First-principles data

formula & system & method & remark & result \\
\hline
amorphous InGaZnO$_4$ bearing 6.9 OH groups per square nanometer & surface Ga atom (bonded to 3 O, and to O of the adsorbate; 1.0 Å below the adsorbate-free surface's top heavy atom) beside adsorbed atomic O, surface coverage 0.86 nm⁻² & HSE06 ΔSCF on r2SCAN+rVV10 geometries & its lab check passed, but had no case like this; one small patch, and a learned potential made the glass; the surface is metastable, as it has a lower form; its calibration, in a metal, may not carry over; a bond of the surface opens & core-level Ga 2p3/2 binding energy (from the vacuum level of the adsorbate-free surface, calibrated to one measured line) 1122.29 eV \\
hydroxylated β-Ga$_2$O$_3$(010) (5.8 terminal OH/nm², 5.8 bridging OH/nm²) & surface Ga atom (bonded to 5 O; 1.9 Å below the surface's top heavy atom; one of 4 alike) & r2SCAN ΔSCF on r2SCAN+rVV10 geometries & its lab check passed, but had no case like this; its calibration, in a metal, may not carry over & core-level Ga 2p3/2 binding energy (from the vacuum level, calibrated to one measured line) 1122.60 eV \\
silicon (100) surface (2×1) whose dimers each carry one hydrogen atom and one OH group, with all the groups on the same side of the row & Ga atom (bonded to 3 C, and to O of the surface) of intact adsorbed GaMe3, surface coverage 0.85 nm⁻² & PBEsol ΔSCF on r2SCAN+rVV10 geometries & its lab check passed, but had no case like this; its calibration, in a metal, may not carry over & core-level Ga 2p3/2 binding energy (from the vacuum level of the adsorbate-free surface, calibrated to one measured line) 1120.75 eV \\
β-Si3N4(0001) with 6.0 NH2 and 6.0 NH per nm² & Ga atom (bonded to 3 Cl, and to N of the surface) of intact adsorbed GaCl3, coverage 0.67 per nm² & HSE06 ΔSCF on r2SCAN+rVV10 geometries & its lab check passed, but had no case like this; its calibration, in a metal, may not carry over & core-level Ga 2p3/2 binding energy (from the vacuum level of the adsorbate-free surface, calibrated to one measured line) 1122.52 eV \\
low-cristobalite SiO$_2$ (101) facet terminated by single silanols at 4.9/nm² & Ga atom (bonded to O of the surface) of reacted GaMe (split into GaHO (with OH from the slab, with no bond to the surface) and CH3 (on Si)), surface coverage 0.61 nm⁻² & HSE06 ΔSCF on r2SCAN+rVV10 geometries & its lab check passed, but had no case like this; its calibration, in a metal, may not carry over; other products may be lower & core-level Ga 2p3/2 binding energy (from the vacuum level of the adsorbate-free surface, calibrated to one measured line) 1124.06 eV \\
clean GaAs(110) & surface Ga atom (bonded to 3 As, and to S of the adsorbate; 0.4 Å below the adsorbate-free surface's top heavy atom) beside intact adsorbed EtSH, surface coverage 0.74 nm⁻² & HSE06 ΔSCF on r2SCAN+rVV10 geometries & its lab check passed, but had no case like this; its calibration, in a metal, may not carry over & core-level Ga 2p3/2 binding energy (from the vacuum level of the adsorbate-free surface, calibrated to one measured line) 1121.94 eV \\
clean GaN(10-10) & surface Ga atom (bonded to 3 N, and to O of the adsorbate; 0.1 Å above the adsorbate-free surface's top heavy atom) beside reacted EtOH (split into C2H5O (on Ga) and H (on N)), surface coverage 1.01 nm⁻² & HSE06 ΔSCF on r2SCAN+rVV10 geometries & its lab check passed, but had no case like this; its calibration, in a metal, may not carry over; other products may be lower & core-level Ga 2p3/2 binding energy (from the vacuum level of the adsorbate-free surface, calibrated to one measured line) 1121.73 eV \\
hydroxylated α-Al$_2$O$_3$(0001) surface with 15.3 bridging OH groups per nm² & Ga atom (bonded to 3 C, and to O of the surface) of intact adsorbed GaEt3, surface coverage 0.73 nm⁻² & r2SCAN ΔSCF on r2SCAN+rVV10 geometries & its lab check passed, but had no case like this; its calibration, in a metal, may not carry over & core-level Ga 2p3/2 binding energy (from the vacuum level of the adsorbate-free surface, calibrated to one measured line) 1120.68 eV \\
gaseous triethylgallium (GaEt3) & Ga atom (bonded to 3 C), molecule in vacuo & RPBE ΔSCF on r2SCAN+rVV10 geometries & its lab check passed, but lacked some of these elements; its calibration, in a metal, may not carry over & core-level Ga 2p3/2 binding energy (from the vacuum level, calibrated to one measured line) 1122.61 eV \\
clean monoclinic HfO$_2$(-111) surface & Ga atom (bonded to 3 C, and to O of the surface) of intact adsorbed GaEt3, surface coverage 0.76 nm⁻² & r2SCAN ΔSCF on r2SCAN+rVV10 geometries & its lab check passed, but had no case like this; its calibration, in a metal, may not carry over & core-level Ga 2p3/2 binding energy (from the vacuum level of the adsorbate-free surface, calibrated to one measured line) 1121.08 eV \\
clean GaP(110) & - & r2SCAN ΔSCF on r2SCAN+rVV10 geometries & its calibration, in a metal, may not carry over & core-level Ga 2p3/2 binding energy (interior line, about 4 Å deep, from the vacuum level, calibrated to one measured line) 1122.05 eV \\
gaseous gallium triiodide (GaI3) & Ga atom (bonded to 3 I), molecule in vacuo & PBEsol ΔSCF on r2SCAN+rVV10 geometries & its lab check passed, but lacked some of these elements; its calibration, in a metal, may not carry over & core-level Ga 2p3/2 binding energy (from the vacuum level, calibrated to one measured line) 1124.96 eV \\
bare Al(111) & Ga atom (in C2H6Ga; bonded to 2 C, and to 2 Al of the surface) of reacted GaMe3 (split into C2H6Ga (on Al) and CH3 (on Al)), coverage 0.91 per nm² & PBEsol ΔSCF on r2SCAN+rVV10 geometries & its lab check passed, but had no case like this; its calibration, in a metal, may not carry over; other products may be lower & core-level Ga 2p3/2 binding energy (from the Fermi level, calibrated to one measured line) 1116.19 eV \\